When cubic VAg₃ in Pm-3m (uniaxially strained by -0.5% along [111]) is calculated with MACE-MPA-0 (machine-learned potential), the energy difference ΔE with respect to the unstrained lattice is 0.135 meV/atom and the axial stress under uniaxial loading (tensile positive) is -0.489 GPa.
When Bi7As3 in Cm (-3% biaxial strain in the (010) plane, other dimensions held) is calculated with LDA, the energy difference ΔE with respect to the unstrained lattice is 18.37 meV/atom and the mean in-plane stress σ∥ (positive = tensile) is -3.529 GPa.
When half-Heusler TiNiSn in F-43m (+2.25% biaxial (001) strain at constant perpendicular cell length) is calculated with SevenNet-0+D3(BJ) (machine-learned potential), the energy difference ΔE with respect to the unstrained lattice is 14.69 meV/atom and the mean in-plane stress σ∥ (positive = tensile) is 6.002 GPa.
We ran SevenNet-l3i5 (machine-learned potential) on monoclinic InGa₂Al₃P₆ in Cm (uniaxially strained by -0.8% along [001]) and found that its energy difference ΔE with respect to the unstrained lattice is 0.300 meV/atom and its axial stress under uniaxial loading (tensile positive) is -0.552 GPa.
When CuAu-ordered Ga2PAs in P-4m2 (-1% biaxial strain in the (100) plane) is calculated with PET-OMAD-S (machine-learned potential), the energy difference ΔE with respect to the unstrained lattice is 2.022 meV/atom and the mean in-plane stress σ∥ (positive = tensile) is -1.517 GPa.
We ran CHGNet 0.3.0 (machine-learned potential) on B2 CoAl (+1% biaxial (001) strain at constant perpendicular cell length) and found that its energy difference ΔE with respect to the unstrained lattice is 2.609 meV/atom and its mean in-plane stress σ∥ (positive = tensile) is 3.651 GPa.
When Co3Ni4Ge4 in P3m1 (-0.5% biaxial strain in the (11-20) plane) is calculated with PET-OMat-S (machine-learned potential), the energy difference ΔE with respect to the unstrained lattice is 0.448 meV/atom and the mean in-plane stress σ∥ (positive = tensile) is -1.160 GPa.
When tetragonal Cu₂OSe in P-4m2 (under biaxial strain of -0.8% in the (001) plane) is calculated with PET-OMat-S (machine-learned potential), the energy difference ΔE with respect to the unstrained lattice is 0.521 meV/atom and the mean in-plane stress σ∥ (positive = tensile) is -0.659 GPa.
We ran PBEsol on rhombohedral CdZnSn₂O₆ in R3 (under uniaxial strain of -1.5% in the [11-20] direction, other dimensions fixed) and found that its energy difference ΔE with respect to the unstrained lattice is 2.960 meV/atom and its axial stress under uniaxial loading (tensile positive) is -4.292 GPa.
We ran SevenNet-0 (machine-learned potential) on cubic AlB₃N₄ in P-43m (uniaxially strained by +3% along [111]) and found that its energy difference ΔE with respect to the unstrained lattice is 10.26 meV/atom and its axial stress under uniaxial loading (tensile positive) is 15.37 GPa.
We ran PET-OMat-S (machine-learned potential) on Nd2V2O7 in Fd-3m (+3% biaxial strain in the (001) plane) and found that its energy difference ΔE with respect to the unstrained lattice is 20.61 meV/atom and its mean in-plane stress σ∥ (positive = tensile) is 8.509 GPa.
We ran MACE-MPA-0 (machine-learned potential) on LuYNi2In in Amm2 (+2% biaxial strain in the (100) plane) and found that its energy difference ΔE with respect to the unstrained lattice is 5.511 meV/atom and its mean in-plane stress σ∥ (positive = tensile) is 2.160 GPa.
When wurtzite ZnO in P6₃mc (+3% shear deformation between [11-20] and [0001]) is calculated with PET-MAD-S 1.6 (machine-learned potential), the energy difference ΔE with respect to the unstrained lattice is 1.256 meV/atom and the shear stress σs is 1.131 GPa.
We ran LDA on orthorhombic Cd₃TeS₂ in Cmc2₁ (uniaxially strained by +3.6% along [100]) and found that its energy difference ΔE with respect to the unstrained lattice is 5.025 meV/atom and its axial stress under uniaxial loading (tensile positive) is 1.644 GPa.
When hexagonal RbC₈ in P6/mmm (under biaxial strain of +2% in the (0001) plane) is calculated with PBEsol (remark: doubtful), the energy difference ΔE with respect to the unstrained lattice is 19.87 meV/atom.
When rhombohedral InGaS₃ in R3c (under biaxial strain of +1.5% in the (0001) plane) is calculated with r2SCAN, the energy difference ΔE with respect to the unstrained lattice is 5.066 meV/atom and the mean in-plane stress σ∥ (positive = tensile) is 2.626 GPa.
When a sheet of HfTiS2Se2 (+1.5% uniaxial strain along a shortest lattice vector, other dimensions held) is calculated with PBE, the energy difference ΔE with respect to the unstrained lattice is 2.007 meV/atom and the σ2D (uniaxial, tensile positive) is 1.114 N/m.
When tetragonal YNi₂B₂C in I4/mmm (under biaxial strain of -2% in the (001) plane) is calculated with PET-OMat-S (machine-learned potential), the energy difference ΔE with respect to the unstrained lattice is 8.019 meV/atom and the mean in-plane stress σ∥ (positive = tensile) is -6.312 GPa.
When rhombohedral PbSiAs₂ in R3m (under biaxial strain of -1.5% in the (0001) plane) is calculated with MACE-MPA-0+D3(BJ) (machine-learned potential), the energy difference ΔE with respect to the unstrained lattice is 1.418 meV/atom and the mean in-plane stress σ∥ (positive = tensile) is -0.540 GPa.
We ran GFN1-xTB (tight binding) on monoclinic In₇P₄As₃ in Cm (under biaxial strain of -1.2% in the (001) plane) and found that its energy difference ΔE with respect to the unstrained lattice is 2.302 meV/atom and its mean in-plane stress σ∥ (positive = tensile) is -1.140 GPa.
We ran PBE+D3(BJ) on hexagonal InGaSSe in P-6m2 (uniaxially strained by -3% along [0001]) and found that its energy difference ΔE with respect to the unstrained lattice is 3.060 meV/atom and its axial stress under uniaxial loading (tensile positive) is -1.300 GPa.
When high tridymite (SiO₂) (under biaxial strain of -0.8% in the (10-10) plane) is calculated with non-SCC DFTB (tight binding), the energy difference ΔE with respect to the unstrained lattice is 1.563 meV/atom and the mean in-plane stress σ∥ (positive = tensile) is -1.929 GPa.
When RuNi3Ge4 in Pm (+1.2% uniaxial strain along [001]) is calculated with SevenNet-0 (machine-learned potential) (remark: doubtful: it relaxed to a cell whose proportions differ from the given one's by over 8%), the energy difference ΔE with respect to the unstrained lattice is 0.185 meV/atom and the axial stress under uniaxial loading (tensile positive) is 0.366 GPa.
We ran Stillinger-Weber (force field) on trigonal CdZnSSe in P3m1 (under biaxial strain of +0.5% in the (0001) plane) and found that its energy difference ΔE with respect to the unstrained lattice is 0.506 meV/atom and its mean in-plane stress σ∥ (positive = tensile) is 0.689 GPa.
We ran PBE on tetragonal Sr₃ZrTi₂O₉ in P4/mmm (under biaxial strain of -3% in the (001) plane) and found that its energy difference ΔE with respect to the unstrained lattice is 28.93 meV/atom and its mean in-plane stress σ∥ (positive = tensile) is -12.30 GPa.
When monoclinic Al₅In₃P₂As₂Sb₄ in Cm (under biaxial strain of +0.8% in the (010) plane) is calculated with PBEsol, the energy difference ΔE with respect to the unstrained lattice is 1.243 meV/atom and the mean in-plane stress σ∥ (positive = tensile) is 0.929 GPa.
When rhombohedral Li₂HfMoO₆ in R3 (under biaxial strain of +1.6% in the (0001) plane) is calculated with PET-OMat-S (machine-learned potential), the energy difference ΔE with respect to the unstrained lattice is 5.055 meV/atom and the mean in-plane stress σ∥ (positive = tensile) is 4.295 GPa.
When TiNbSi4 in Amm2 (-3% uniaxial strain along [001]) is calculated with PET-OMat-S (machine-learned potential), the energy difference ΔE with respect to the unstrained lattice is 7.483 meV/atom and the axial stress under uniaxial loading (tensile positive) is -5.566 GPa.
We ran PBE on LiH in Fm-3m (-1.2% biaxial strain in the (111) plane) and found that its energy difference ΔE with respect to the unstrained lattice is 0.775 meV/atom and its mean in-plane stress σ∥ (positive = tensile) is -1.307 GPa.
We ran PBE on rhombohedral Ge₃Si₃N₈ in R3 (under biaxial strain of -1.2% in the (0001) plane) (remark: doubtful) and found that its energy difference ΔE with respect to the unstrained lattice is 5.269 meV/atom.
When CaHfTa2O8 in P2 (-0.8% uniaxial strain along [001]) is calculated with optB88-vdW, the energy difference ΔE with respect to the unstrained lattice is 0.475 meV/atom and the axial stress under uniaxial loading (tensile positive) is -1.528 GPa.
We ran GFN1-xTB (tight binding) on a sheet of Mo3Se5S (+0.75% biaxial strain in its plane) and found that its energy difference ΔE with respect to the unstrained lattice is 1.099 meV/atom and its mean in-plane 2D stress (positive = tensile) is 0.711 N/m.